First-principles data

interstitial O near the interface of orthorhombic Hf0.5Zr0.5O2(100) on amorphous SiO2, 1.3 Å into the amorphous SiO2 from interface 1, bonded to 1 O + 1 Si at charge 0, bonded to 1 Hf + 1 Si at charge -2
functional: DFT-HSE06
remark: one site in one model; a metastable level; this method missed its lab check; includes rebonding
vertical level above valence band of orthorhombic Hf0.5Zr0.5O2 (charge -1 to -2): 3.93 eV
relaxation energy after the vertical transition (charge -1 to -2): 2.38 eV
mass-weighted displacement ΔQ between the charge states (-1/-2): 6.5 amu^½ Å

O vacancy close to the o-Hf₀.₅Zr₀.₅O₂(100)/a-Al₂O₃ heterointerface, 2.9 Å into the amorphous Al2O3 from interface 2, at a site bonded to 3 Al
functional: DFT-HSE06
remark: one site in one model; one charge is only metastable; the glass itself may hold the carrier; a lower structure may be missing; this method missed its lab check; includes rebonding
vertical level above valence band of orthorhombic Hf0.5Zr0.5O2 (charge +1 to +2): 3.26 eV
relaxation energy after the vertical transition (charge +1 to +2): 2.36 eV
mass-weighted displacement ΔQ between the charge states (+2/+1): 10.5 amu^½ Å